Simulation summary

* AlVO4 (F-43m), +2% biaxial strain in the (001) plane, other dimensions held: r²SCAN lowest optical phonon at the zone centre (negative if imaginary) 105.5 cm⁻¹
* In2Ga5Sb7 (#160): r²SCAN lowest optical phonon at the zone centre (negative if imaginary) 24.55 cm⁻¹, mean lattice thermal conductivity at 300 K 13.54 W/(m K), lattice thermal conductivity across the c axis at 300 K 15.11 W/(m K), lattice thermal conductivity along the c axis at 300 K 10.38 W/(m K), mean lattice thermal conductivity at 300 K with a single isotope of each element 13.71 W/(m K)
* PtAg3 (#221): r²SCAN electron-phonon coupling constant λ 0.123, electrons' mean free path at 300 K 42.73 nm
* NiPd5In2Sn4 (#71): PBEsol bulk modulus 120 GPa
* CdGaAlSSe3 (P1), +1% biaxial strain in the (001) plane: HSE12 volume 25.6 Å³ per atom
* LiVF6 (#12), uniaxial strain ∥ [001]: -2.4%: r²SCAN lattice constant a 8.870 Å, lattice constant b 5.387 Å, lattice constant c 5.036 Å, density 2.879 g/cm³, mean distance to the nearest neighbour 1.805 Å, shortest distance from V to its first shell of neighbours 1.778 Å
* Li3ClI2 (#44), (001) in-plane biaxial strain of -1.5%: PBEsol volume 27.2 Å³ per atom
* Mo4Si3Ge (#12): PET-MAD-S 1.6 (machine-learned potential) volume 14.8 Å³ per atom